DFT results

r2SCAN-D4/SMD//B3LYP-D4 run on the aqueous cleavage of the Ge-H bond of GeH(GeH3)2-H (a cluster model of germanium) by OH⁻, 2 further explicit waters, etchant at 1 mol/L, associative path (remark: this method missed its lab check; rough, as its top isn't a saddle; ωB97M-V's barriers for Ge and SiGe are far above those from measured etch rates) finished: overall free-energy barrier ΔG‡ (25 °C, largest climb from the reactants or any earlier minimum) = 111.3 kJ mol⁻¹, lg(k/s⁻¹) per bond from Eyring theory at 25 °C and c(etchant) = 1 mol/L = -6.7
LDA run on indium-doped HfO₂ in the polar Pca2_1 phase, In on 6.25% of cation sites with compensating V_O on 1.56% of O sites, (001) film, 0% biaxial strain, Hf₃₀In₂O₆₃ SQS cell, single domain, axis 1 = long axis, axis 3 ∥ P (fluorite reference) (remark: not checked against measurements) finished: piezoelectric modulus e33 = -1.26 C m⁻², piezoelectric modulus e31 = -1.12 C m⁻², piezoelectric modulus e32 = -1.17 C m⁻², piezoelectric modulus e15 = -0.07 C m⁻², piezoelectric modulus e24 = 0.67 C m⁻²
LC-ωPBE-D3(BJ)/SMD//B3LYP-D4 run on HCl-mediated Y–O bond scission in the Y₂O₃ model cluster Y(OH)₂(H₂O)-OY(OH)₂(H₂O) in water, reactants plus 3 explicit H2O, preformed etchant complex conc. 1 M, incoming group attaches to the metal first (remark: this method missed its lab check; includes the metal's uptake of water; the metal may hold too few waters; forms with a further bridge, which can be much lower, were left out) finished: Gibbs free energy of the reactant complex relative to the separated reactants at 25 °C = -131.6 kJ mol⁻¹, ΔG of TS1 for Y-Cl bond formation at 25 °C with respect to the separate reactants = -109.7 kJ mol⁻¹, ΔG(INT) relative to isolated reactants (bond unbroken, new metal-bound group other than H₂O, T = 25 °C) = -122.8 kJ mol⁻¹, ΔG‡(TS2) with respect to the separated reactants for Y–O bond scission at 25 °C = -81.0 kJ mol⁻¹, G(product complex) − G(separated reactants) at 25 °C = -88.9 kJ mol⁻¹
r2SCAN+rVV10//rev-vdW-DF2 run on loss of one H atom from adsorbed CH₃C(CH₂)NH₂ to the Al/Ni-terminated NiAl(110) surface, leaving CH₃C(CH)NH₂* and H* (remark: not checked against measurements) finished: reaction energy relative to isolated adsorbed species, without coadsorbate interactions = -0.20 eV
r2SCAN+rVV10 run on (101̄4) NiCl₂, top Ni atom (originally bonded to 5 Cl) carrying 2 PMe3, in-plane supercell area: 1.44 nm2 (remark: another spin state is close in energy) finished: Bader net atomic charge (NAC) of Ni = 0.51 e, Q_Bader(ligands, total) = 0.81 e, outward displacement Δz of the nickel atom = 2.04 Å, bond length from the Ni atom to its nearest bonded surface atom = 2.24 Å, number of surface atoms still bonded to the Ni atom = 2
transition-state theory on ωB97M(2)//PBE0-D3(BJ) run on the gas-phase reaction ZrCp(NMe2)3 + H2O → Zr(NMe2)3(OH) + CpH (remark: not checked against measurements; the barrier from the reactants' complex may be much higher) finished: common logarithm of the pseudo-unimolecular rate constant in s⁻¹ at 200 °C with the co-reactant at 100 Pa = -7.1, common logarithm of the pseudo-unimolecular rate constant in s⁻¹ at 300 °C with the co-reactant at 100 Pa = -5.4, common logarithm of the pseudo-unimolecular rate constant in s⁻¹ at 400 °C with the co-reactant at 100 Pa = -4.3
HSE06 on r2SCAN+rVV10 geometries run on gallium-doped ZrO₂ in the polar Pca2_1 phase, Ga on 12.5% of cation sites with compensating V_O on 3.12% of O sites, 0 GPa, one Zr₂₈Ga₄O₆₂ quasirandom supercell, spatially uniform +P to −P switching, cross-plane oxygen motion through Pbcm (remark: the polar phase is strongly distorted; includes an atom's hop to another site) finished: computed energy band gap (at the transition state) = 5.04 eV
PW6B95-D3(BJ)//ωB97X-D3(BJ) run on the reactant complex of the gas-phase reaction HfCpCl3 + SiH3NHSiH3 → Hf(N(SiH3)2)CpCl2 + HCl, singlet; second reactant: a molecular model of an imide bridge; surface modeled: silicon nitride (remark: not checked against measurements) finished: enthalpy at 298 K with respect to the infinitely separated reactants = -40.6 kJ mol⁻¹
HSE06 run on monoclinic ZrO₂ [P2₁/c], substitutional Si impurity at the Zr site, charge -1, spin 1/2, about C1 symmetry, nucleus: Si with 3 O at 1.66 to 1.69 Å, part of the defect and with the most spin (remark: the isotropic part lacks core polarization) finished: weakest principal silicon-29 hyperfine coupling = -1579 MHz, ²⁹Si hyperfine parameter A2 (principal values ordered by magnitude) = -1580 MHz, largest-magnitude principal component of A(²⁹Si) = -1761 MHz
ωB97M-V without VV10//ωB97X-D3(BJ) run on gaseous Pd(CO), name: carbonylpalladium (remark: not checked against measurements) finished: rotationally averaged electronic polarisability in the static limit = 6.41 Å³
harmonic transition-state theory on RPBE//rev-vdW-DF2 run on dissociation of adsorbed CHF₃ into adsorbed CF₃ and H on Rh(111) finished: log10 of the reverse reaction rate per site in s⁻¹ at unit coverages and 300 °C = 3.5, log10 of the reactive uptake coefficient per gas-surface collision at T = 300 °C = -13.7
harmonic transition-state theory on optB88-vdW//rev-vdW-DF2 run on C₂H₆(ads) → 2 CH₃(ads) on TiN(100) with N/Ti termination (remark: the same calculation in rev-vdW-DF2 missed its lab check on barriers) finished: log10 of the rate constant of the forward reaction in s⁻¹ at 200 °C = -17.2, log10 of the rate constant of the forward reaction in s⁻¹ at 300 °C = -12.1, log10 of the rate constant of the forward reaction in s⁻¹ at 400 °C = -8.5, log10 of the reverse reaction rate per site in s⁻¹ at unit coverages and 300 °C = -7.7, log10 of the reactive uptake coefficient per gas-surface collision at T = 300 °C = -23.7